Computed values

compound	symmetry	method	remark	volume [Å³/atom]
Ba<sub>4</sub>FeCuO<sub>4</sub>F<sub>4</sub>	#65	SevenNet-l3i5 (machine-learned potential)	-	16.9
Zr2Ge	I4/mcm	DFT (PBEsol)	-	19.4
NiAu	#129	EAM (force field)	-	14.0
BeZnS2	Cm	DFT (PBEsol)	doubtful: it relaxed to a cell whose proportions differ from the given one's by over 8%	16.7